First-principles data

formula	symmetry	case	method	nearest-neighbor Sc-O distance (charge state +1) [Å]	Sc off-site displacement, q = +1 [Å]	nearest-neighbor Sc-O distance (charge state -1) [Å]	Sc off-site displacement, q = -1 [Å]
ordered Hf0.5Zr0.5O2	P21, #4	Sc_Zr, an ordered alloy	DD-RSH-CAM	2.01	0.29	2.06	0.04